Calculated properties

When a near-interface Ga vacancy, Al2O3 on As-terminated (001) In0.5Ga0.5As (d = 2.4 Å from interface 1 on the In0.5Ga0.5As side, upper In0.5Ga0.5As (001) face with As termination contacting Al2O3, 4×As coordination) is calculated with DFT (r2SCAN) (remark: one site in one model; one charge is only metastable; the defect moves or rebonds away from this site; includes a wider rearrangement of the stack; not converged with the cell's size; the same calculation in HSE06 missed its lab check), the ε(+1/-1) − E_VBM, In0.5Ga0.5As is -0.14 eV.
We ran hybrid DFT (HSE06) on a near-interface V_In in a pseudomorphic In0.5Ga0.5As/InP(001) heterostructure (interface 1, 3.7 Å into InP, 4×P coordination) (remark: one site in one model; a metastable level; the defect moves or rebonds away from this site; not converged with the cell's size; this method missed its lab check) and found that its ε(-1/-2) − E_VBM, In0.5Ga0.5As is 0.47 eV, its distance below the In0.5Ga0.5As CBM of the Fermi level at which charge states -1 and -2 have equal formation energy is 0.04 eV, its ε(-1/-2) − E_VBM, InP is 0.93 eV and its distance below the InP CBM of the Fermi level at which charge states -1 and -2 have equal formation energy is 0.39 eV.